Computed values

| crystal | symmetry | system | method | remark | result |
|---|---|---|---|---|---|
| reaction Ru(acac)2(CO)2* → Ru(CH3C(O)CHC(CH2)O)(acac)(CO)2* + H* on Ru(10-15) | - | acac: acetylacetonate | r2SCAN+rVV10//rev-vdW-DF2 | the same calculation in rev-vdW-DF2 missed its lab check | Ea from the adsorbed reactant 0.26 eV; transition-state energy referenced to the vapour-phase reactant -3.93 eV |
| amorphous oxide of Ga and Zn in the atomic ratio 1:2 | - | Zn atom (neighbours O at 2.05, 2.06, 2.09 and 2.12 Å; H at 1.64 Å; nearest metal Ga at 2.81 Å; 1.64 Å from the defect) at interstitial H (charge -1; as H on metal; nearest metals Zn at 1.6 Å, Zn at 1.8 Å, Ga at 2.8 Å, Ga at 2.9 Å and Ga at 3.1 Å) | HSE06 ΔSCF on r2SCAN geometries | not checked against measurements; a learned potential made the glass; usually not the lowest form at this charge; without the cell's charged background, about 0.2 eV higher per unit of positive charge | EB(Zn 2p) − ⟨EB(Zn 2p, defect-free film)⟩ -0.33 eV |
| post-reactive complex for TiF4 + Zn(C2H5)2 → Ti(C2H5)F3 + Zn(C2H5)F (ligand exchange, gas phase) | - | S = 0 | ωB97X-D3(BJ) | - | entropy relative to the separated reactants at 298 K and 1 bar -150.3 J/(mol K); d(F–Zn) of the additional bond between the reactants 2.01 Å; Mayer bond index of the additional F–Zn bond joining the two reactants 0.30; sum of Hirshfeld charges on the atoms of the first reactant -0.38 e |
| cubic niobium nitride | Fm-3m | sheared along [110] on (001), cell otherwise free to relax | GGA-PBEsol | not checked against measurements; in r2SCAN the structure is unstable, or nearly so, even before it's strained; another distortion may set in much earlier; earlier instabilities weren't tested | engineering shear strain γ at the ideal shear strength 42 % |
| the gas-phase dissociative electron attachment e⁻ + IrCl(NH2) → IrCl⁻ + NH2 | - | - | B2GP-PLYP-D3(BJ)//ωB97X-D3(BJ) | not checked against measurements; a ground state's spin is unsure; spin-contaminated | 0 K thermochemical threshold energy 1.55 eV |
| an adatom of Al on free-standing monolayer 2H-WSe2 | - | - | rev-vdW-DF2 | not checked against measurements | binding energy of the free neutral atom to the sheet (positive if bound) 1.10 eV |
| bare W(110) | - | reaction HfCl4 → HfCl3* + Cl* at a full inhibitor layer of trichloro(propyl)silane (bound by Si(nPr)Cl3 → SiC3H7* + 3 Cl*; 1.3 per nm²), less one molecule per cell,, 1.48 nm² cell | r2SCAN+rVV10 | - | net Bader charge of the reacting Hf atom at the TS 1.94 e; net Bader charge of the reacting Cl atom at the TS -0.66 e |
| (100) AgCl surface | - | reaction Ag* + Cl* + HNMe2(g) → Ag vacancy + Ag(NMe2)(g) + HCl(g) at a top Ag atom (originally bonded to 4 Cl), periodic surface cell, 1.81 nm² in area | r2SCAN+rVV10 | this method missed its lab check on which materials etch; the whole slab distorted, so it may not be the real surface | energy of the overall reaction per atom removed 4.69 eV |
| H at an interstitial site in amorphous In-Ga-Zn oxide (In:Ga:Zn = 2:1:3 at. ratio) | - | averaged over sites | DD-PBE0 + transition-state theory with r2SCAN prefactors | a learned potential made the glass; not checked against measurements | order of magnitude (log10) of the per-second rate at which the proton moves to another O by its lowest-barrier hop at 100 °C, charge state +1 6.6; order of magnitude (log10) of the per-second rate at which the proton moves to another O by its lowest-barrier hop at 250 °C, charge state +1 8.2; order of magnitude (log10) of the per-second rate at which the proton moves to another O by its lowest-barrier hop at 400 °C, charge state +1 9.3 |
| monoclinic IGZO | P2/m | Mg_Zn–V_Zn pair, Ga and Zn ordered in rows, charge -1, spin 1/2, about C1 symmetry, nucleus: Ga with 5 O at 1.87 to 2.15 Å, 1.89 Å from the atom with the most spin | r2SCAN on HSE06 geometries | this charge is never the stable one | ⁶⁹Ga quadrupolar coupling constant CQ -10.2 MHz; integrated spin magnetization in the atom's Voronoi volume -0.009 electrons |
| NiAs-type nickel bismuthide | - | - | GGA-PBEsol | not checked against measurements | areal ballistic conductance for transport normal to the (0001) plane 0.785 ×10¹⁵ S/m²; areal ballistic conductance for transport normal to the (10-10) plane 0.903 ×10¹⁵ S/m²; areal ballistic conductance for transport normal to the (11-20) plane 0.925 ×10¹⁵ S/m²; areal ballistic conductance for transport normal to the (10-11) plane 0.859 ×10¹⁵ S/m²; average Sharvin conductance per unit area over all plane orientations 0.858 ×10¹⁵ S/m² |
| trimethylaluminium on clean In0.5Ga0.5As(110) | - | coverage 0.69 × 10¹⁴ cm⁻², molecular state | rev-vdW-DF2//r2SCAN+rVV10 | the same calculation in r2SCAN+rVV10 missed its lab check; the alloy is an ordered stand-in; counts from the monomer, though the vapour can be largely dimers | electronic adsorption energy ΔE_ads, exothermic negative -0.97 eV |
| formation of the CO⁺/RuF⁻ ion pair in electron collisions with free RuF(CO) molecules | - | - | CCSD(T)//ωB97X-D3(BJ) | not checked against measurements | 0 K thermochemical threshold energy 14.49 eV |
| cubic copper | Fm-3m | V substituting for Cu at the unstable stacking fault for 1/2[1-10] slip on (110) | RPBE on r2SCAN geometries | not checked against measurements | ΔE_seg (site adjacent to the fault plane, nearest position, negative = segregation favored) 0.078 eV; segregation energy at the lowest-energy site near the fault (negative = bound) -0.040 eV |
| SiHMe3 adsorbed on bare Si0.5Ge0.5(100), with buckled dimers (p(2×2)) | - | coverage 0.82 per nm², intact | rev-vdW-DF2//r2SCAN+rVV10 | the same calculation in r2SCAN+rVV10 missed its lab check; one random arrangement of the alloy | electronic adsorption energy ΔE_ads, exothermic negative -0.76 eV |
| β-Si3N4(0001) with surface group densities of 6.0 nm⁻² (OH) and 6.0 nm⁻² (NH) | - | reaction Ru(cymene)(chd) → Ru(cymene)* + chd (Ru(cymene)(chd) = (1,3-cyclohexadiene)(p-cymene)ruthenium), 1.50 nm² of surface per supercell | optB88-vdW//r2SCAN+rVV10 | not checked against measurements; the slab has a lower form | E(separated products) − E(separated reactants) 2.35 eV |
| ligand exchange [Ga(C2H4NO2)(H2O)4]²⁺ + C2H4NO2⁻ ⇄ [Ga(C2H4NO2)2(H2O)2]⁺ + 2 H2O in aqueous medium | - | ligand, in any protonation state: glycinate | ωB97M-V/C-PCM//B3LYP-D4 with no outer waters | the same calculation in ωB97M-V/SMD missed its lab check | log10 K_assoc at T = 25 °C 27.7 |
| OH-functionalized Si(100)-(2×1) with one OH/H pair on each dimer, identically oriented throughout the row | - | reaction O-H* + AlCl3 → O-AlCl2* + HCl (first ligand exchange), simulation box cross-sectional area: 1.18 nm2 | r2SCAN+rVV10 | its k-points omit Γ, so the gap may be too wide | position of the reacted slab's lowest empty electronic state relative to E_vac after release of any product gas -4.31 eV |
| gaseous Hdmpd | - | name: 2,4-dimethyl-1,3-pentadiene | binary-encounter-Bethe (BEB) theory on Hartree-Fock orbitals with an ωB97M-V threshold | not checked against measurements | total electron-impact ionization cross section at 70 eV 17.3 Å²; total electron-impact ionization cross section at 100 eV 16.8 Å²; total electron-impact ionization cross section at 200 eV 13.3 Å²; total electron-impact ionization cross section at 500 eV 7.74 Å²; total electron-impact ionization cross section at 1000 eV 4.68 Å² |
| [SbCl3(H2O)] in aqueous solution | - | see-saw coordination, S = 0 state | B3LYP-D4/C-PCM with no outer waters | - | oxygen–hydrogen bond length for the most positive hydrogen 0.972 Å; zero-point energy 70.4 kJ mol⁻¹; number of atoms directly bonded to the antimony atom 4 |
| single Na atom on free-standing monolayer 1H-MoS2 with a V_MoS6 vacancy complex (one Mo and its six S neighbours missing) | - | - | r2SCAN+rVV10 | not checked against measurements; the empty opening is metastable; leaving the opening costs more | activation energy for penetration of the sheet from the site where it lands 0.51 eV |
| gaseous Rh(SiH3)(CO)2 | - | - | ωB97X-D3(BJ) | - | permanent dipole moment 2.26 D |
| an isolated pair of neutral Be and Ba atoms | - | lowest electronic state found | scalar-relativistic r2SCAN | - | E(HOMO) at a distance of 1.5 Å -3.18 eV; E(HOMO) at a distance of 1.6 Å -3.17 eV; E(HOMO) at a distance of 1.8 Å -3.12 eV; E(HOMO) at a distance of 2 Å -3.20 eV; E(HOMO) at a distance of 2.2 Å -2.95 eV; E(HOMO) at a distance of 2.4 Å -2.62 eV |
| AlAs(110) clean surface | - | reaction As2(g) → As2* (adsorption of a growth species), slab model with a 1.36 nm² lateral cell | ωB97M-V//r2SCAN+rVV10 | not checked against measurements | E_ads (negative for exothermic adsorption) -1.11 eV |
| antipolar orthorhombic Pbca Hf0.5Zr0.5O2 with an yttrium cation fraction of 6.25% and a compensating oxygen-vacancy concentration of 1.56% of O sites | - | polar-phase (111) in-plane lattice, ε∥ = +1%, this phase in its lowest-energy epitaxial orientation, single quasirandom Hf15Zr15Y2O63 supercell | r²SCAN | not checked against measurements | ΔE relative to the polar Pca2_1 film -7.7 meV per formula unit |
| the reactant complex of the gas-phase protolysis MoF6 + N2H4 → Mo(NH2NH)F5 + HF | - | singlet | ωB97X-D3(BJ) | - | entropy relative to the separated reactants at 298 K and 1 bar -165.3 J/(mol K); sum of Hirshfeld charges on the atoms of the first reactant -0.30 e |
| hydroxylated (-111) surface of monoclinic HfO2 with 2.3 terminal and 2.3 bridging OH groups per nm² | - | C atom (bonded to 3 H and C; one of 3 alike) of intact adsorbed tBuCOOH, adsorption density 0.76 nm⁻² | r2SCAN ΔSCF on r2SCAN+rVV10 geometries | its lab check passed, but had no case like this; at best metastable, as a reacted form is lower | C 1s core ionization energy (relative to the vacuum level of the surface with no adsorbate, calibrated using one experimental peak) 289.93 eV |
| vacancy-compensated Mg-doped Pca2₁ ZrO2, Mg on 6.25% of cation sites and vacancies on 3.12% of O sites | - | fully relaxed at zero stress, one Zr30Mg2O62 special quasirandom structure, uniform switching path that exchanges the polar and spacer layers | r2SCAN+rVV10 | - | mean anion displacement relative to the cations 0.471 Å; effective charge of an anion over its travel -1.98 e |
| dissociative electron ionisation of an isolated CHClI molecule into CClI⁺, atomic hydrogen and 2 outgoing electrons | - | - | B2GP-PLYP-D3(BJ)//ωB97X-D3(BJ) | not checked against measurements | 0 K thermochemical threshold energy 12.22 eV |
| wurtzite cadmium selenide | P63mc | Mg_i | r2SCAN+rVV10 with HSE06 band edges + a hydrogenic model with r2SCAN's band mass | a lower state may be missing; spin-orbit coupling matters here, and is left out | E(2+/+) - E_VBM 1.52 eV; E_CBM - E(2+/+) 0.07 eV; E(+/0) - E_VBM 1.57 eV; E_CBM - E(+/0) 0.02 eV |
| gaseous CoCl | - | - | ωB97M-V//PBE0-D3(BJ) | - | energy of the quintet relative to the triplet 61.6 kJ/mol; spin-state splitting EBS-singlet − E_triplet 78.0 kJ mol⁻¹ |
| interstitial Li in amorphous Zr2Al2O7 | - | in the 0 charge state, mean over the most stable site of each cell | PBEsol on r2SCAN geometries | not checked against measurements; a learned potential made the glass; charge or spin leaves the guest in some cells | E_sol (ref. bulk Li) -0.78 eV; E_sol vs. isolated Li atom -2.46 eV |